Simulation summary

| Formula | Symmetry | Theory | Lattice constant a [Å] | Lattice constant b [Å] | Lattice parameter c [Å] |
|---|---|---|---|---|---|
| LaBiO3 | P21/c, monoclinic | PBEsol | 6.965 | 6.327 | 7.711 |